When orthorhombic tin(II) oxide in Pmn2_1, orthorhombic is calculated with r2SCAN+rVV10 (remark: doubtful: it includes the strain energy of another functional's geometry), the formation energy from the elements is -1.4 eV per atom. Measurements on SnO (P4/nmm) find a formation enthalpy of -280.3 kJ/mol (298 K).

When trigonal GeHfO6Zr in P3m1, trigonal is calculated with MACE-MPA-0 (machine-learned potential), the formation energy from the elements is -2.8 eV per atom.

When HfW3C4 in P-43m is calculated with PBE, the formation energy from the elements is 0.2 eV per atom.

When Ga3P2As in Imm2 is calculated with PBE+D3, the formation energy from the elements is -0.4 eV per atom.

When tetragonal CuTaZr in I4mm, tetragonal is calculated with WC (remark: doubtful: it includes the strain energy of another functional's geometry), the formation energy from the elements is 0.0 eV per atom.

We ran PET-OMAD-S (machine-learned potential) on Pb2SiC in P-6m2 (remark: doubtful: it includes the strain energy of another functional's geometry) and found that its formation energy from the elements is 2.1 eV per atom.

We ran SevenNet-0 (machine-learned potential) on Ba2ZrSnO6 in Fm-3m and found that its formation energy from the elements is -2.8 eV per atom.

When tetragonal O6Pb2RuZr in I4/m, tetragonal is calculated with MACE-MPA-0 (machine-learned potential), the formation energy from the elements is -1.9 eV per atom.

We ran PET-OMat-S (machine-learned potential) on CoAuAg2 in Pmm2 and found that its formation energy from the elements is 0.2 eV per atom.

When trigonal CHfN2Zr2 in P3m1, trigonal is calculated with r2SCAN, the formation energy from the elements is -1.7 eV per atom.

When m-hafnium dioxide is calculated with revPBE (remark: doubtful: it includes the strain energy of another functional's geometry), the formation energy from the elements is -3.3 eV per atom. In experiments on it, the formation enthalpy is -1144.7 kJ/mol (monoclinic, 298 K).

We ran r2SCAN on PtSTe in P-6m2 (remark: doubtful: it includes the strain energy of another functional's geometry) and found that its formation energy from the elements is 0.1 eV per atom.

When trigonal C8NbSi7 in P3m1, trigonal is calculated with MS2 (remark: doubtful: it includes the strain energy of another functional's geometry), the formation energy from the elements is -0.1 eV per atom.

When tetragonal C5PbSi4 in I-4, tetragonal is calculated with PET-MAD-S 1.6 (machine-learned potential), the formation energy from the elements is 0.1 eV per atom.

When trigonal C3NbTiW in P3m1, trigonal is calculated with MACE-MPA-0 (machine-learned potential), the formation energy from the elements is -0.5 eV per atom.

When TlGaSSe in P-6m2 is calculated with PBE+D3(BJ), the formation energy from the elements is -0.4 eV per atom.

We ran PBEsol on B-tantalum(V) oxide and found that its formation energy from the elements is -2.9 eV per atom. As measured, Ta2O5 (phase not stated) has a formation enthalpy of -488.8 kcal/mol, or -3.028 eV/atom (298 K, combustion calorimetry).

We ran MACE-MPA-0 (machine-learned potential) on orthorhombic cupric selenide and found that its formation energy from the elements is -0.1 eV per atom. As measured, it has a formation enthalpy of -36.8 kJ/mol (β, 298 K).

We ran MACE-MPA-0 (machine-learned potential) on cubic MoPtSi in F-43m, cubic and found that its formation energy from the elements is 0.0 eV per atom.

We ran r2SCAN on cubic CoFe in Pm-3m, cubic and found that its formation energy from the elements is -0.2 eV per atom.

We ran RPBE on a two-dimensional crystal of SeSn2Te and found that its formation energy from the elements is -0.3 eV per atom.

We ran PBE on thortveitite-type indium pyrosilicate and found that its formation energy from the elements is -2.3 eV per atom.

When Cu4SnP10 in R3m is calculated with PBEsol+D3(BJ) (remark: doubtful: it includes the strain energy of another functional's geometry), the formation energy from the elements is -0.1 eV per atom.

When tetragonal copper dibromide in P4/mmm, tetragonal is calculated with PET-MAD-S 1.6 (machine-learned potential) (remark: doubtful: it includes the strain energy of another functional's geometry), the formation energy from the elements is -0.2 eV per atom. In the lab, CuBr2 (C2/m) shows a formation enthalpy of -141 kJ/mol.